MoTcSi in Pnma
functional: r2SCAN meta-GGA
cell volume per atom: 14.3 Å³/atom

triclinic SnTa$_{2}$TeO$_{10}$ in P1, temperature: 300
functional: Boltzmann equation in the hybrid HSE06
direction-averaged lattice thermal conductivity κ$_{lat}$ at room temperature from the HSE06 phonon BTE: 11.59 W/m-K
smallest eigenvalue of the HSE06 κ$_{l}$ tensor at room temperature: 8.60 W/m-K
HSE06 Boltzmann-transport lattice thermal conductivity anisotropy (highest/lowest direction) at room temperature: 1.71
average phonon linewidth as a percentage of frequency at room temperature from a BTE calculation at the HSE06 level: 1.10 %
proportion of lattice thermal conductivity due to interband phonon tunnelling at room temperature (Boltzmann transport, HSE06): 2.00 %

rhombohedral Li$_{2}$Sr$_{5}$Ca$_{10}$Si$_{4}$S$_{18}$ in R$\bar{3}$m
functional: r2SCAN+rVV10
calculated Kane energy at the minimum direct band gap: 1.60 eV

rhombohedral CdGa$_{30}$P$_{30}$S in R3, nonmagnetic calculation
functional: r2SCANh
D$_{calc}$: 4.17 g/cm^3

orthorhombic Ca$_{2}$HfO$_{4}$ in Pbam
functional: r2SCAN meta-GGA
bulk modulus B$_{0}$: 136 GPa

orthorhombic CsLuZnF$_{6}$ in Pnma
functional: PBE0
cell volume per atom: 16.7 Å³/atom

η-AuSn$_{4}$(010) surface in Ccce
functional: r2SCAN meta-GGA
surface energy γ: 0.42 J/m²

cubic tungsten carbide
functional: DFT (PBEsol)
D$_{calc}$: 15.86 g/cm^3
energy above the lowest-energy combination of other phases: 452 meV/atom
DOS at E$_{F}$: 0.51 per eV per atom
experiment: WC (P-6m2): density 15.7 g/cm³ (pore-free)